First-principles data

V3Pt5 [P2/m] (on the lattice of Mn3Pt5) was studied in HSE06, where its density of states within about 0.4 eV of the Fermi level equals 0.780 states/eV per atom.